First-principles data

NiSi (nickel monosilicide) [Pnma, orthorhombic], randomly distributed C_Si substitutional defects, Si-site fraction 12%, overall site fraction 6.2/100 / PBEsol / typical nearest-neighbor distance d(C–C) 3.01 Å / typical nearest-neighbor distance from C to Si 2.75 Å / typical nearest-neighbor distance from C to Ni 1.94 Å / typical nearest-neighbor distance d(Si–Si) 2.61 Å / typical nearest-neighbor distance from Si to Ni 2.27 Å / typical nearest-neighbor distance d(Ni–Ni) 2.52 Å
a-WC, rapidly cooled from the liquid state / PBEsol (remark: some light atoms bonded to each other; a learned potential made the glass) / typical dNN(C–C) 2.54 Å / typical distance from C to its nearest W neighbor 2.08 Å / typical dNN(W–W) 2.76 Å